Calculated properties

cubic ordered SnTe0.75S0.25 in No. 221 / GGA-PBE (remark: doubtful: it includes the strain energy of another functional's geometry) / formation energy referenced to the Fm-3m phases of SnTe and SnS: 55.38 meV per atom